Simulation summary

CaCo₂P₂ (calcium cobalt phosphide) in I4/mmm, (100) surface plane, 7.6 Å thick film; DFT-PBEsol; net spin moment 0.00 Bohr magnetons per atom
UCuC₂ (uranium copper carbide) in P4/nmm, (100) surface plane, 3.5 Å thick film; DFT-r2SCAN; net spin moment 0.51 Bohr magnetons per atom
Pt-Ni-Au compound Pt₃Ni₂Au in P4/mmm, (110) surface plane, 7.7 Å thick film; DFT-PBEsol; net spin moment 0.37 Bohr magnetons per atom
As₃Ba₂Ni₂PV₂ in C2; DFT-r2SCAN; net spin moment 0.22 Bohr magnetons per atom